Computed values

At the r2SCAN level, interstitial O next to interstitial O in β-Ga2O3 (C2/m) (charge 0, at a 3-fold site of O, C1 but nearly Cs symmetry, atom: the other of the defect's two O, with 1 O and 1 Ga as neighbours) shows a bond angle θ(O-O-Ga) of 81 deg.